DFT results

When BaAl2Ge2 [I4/mmm] is calculated with PBEsol, the volumetric mass density is 4.98 g/cm³ and the density of states at the Fermi level is 0.19 per eV per atom.